α-Al2O3 (R-3c), interstitial Ir, charge -2, spin 1/2, about C1 symmetry, nucleus: Al with 4 O at 1.76 to 1.90 Å and 1 Ir at 2.25 Å, 2.25 Å from the atom with the most spin / HSE06 (remark: a lower, rearranged state exists; the isotropic part lacks core polarization) / principal ²⁷Al hyperfine value (smallest in size) -4.37 MHz / principal ²⁷Al hyperfine value (middle in size) -7.60 MHz / principal ²⁷Al hyperfine value (largest in size) -8.32 MHz